formula  system  theory  remark  ¹⁷O quadrupolar coupling constant C_Q [MHz]
amorphous InGaZnO4 of low density (4.75 g/cm³)  O atom (bonded to 2 In and 1 Zn; to 2 In, 1 Ga and 1 Zn without the defect; 2.94 Å from the defect) at an O vacancy (charge 0; the missing O was bonded to 1 In and 1 Ga; nearest metals In at 1.6 Å, Ga at 1.6 Å, In at 3.2 Å, Zn at 3.6 Å and Ga at 3.8 Å)  LAK on r2SCAN geometries  such values missed their lab check; a learned potential made the glass  3.61